Calculated properties

According to HSE06 on r2SCAN geometries, an O atom (bonded to 2 In and 2 Zn at 1.97 to 2.21 Å) in amorphous indium gallium zinc oxide with an atomic ratio of In:Ga:Zn = 3:1:2 (defect-free, quenched sample 5) (remark: such values missed their lab check; a learned potential made the glass) has a quadrupole coupling C_Q of ¹⁷O of -1.80 MHz.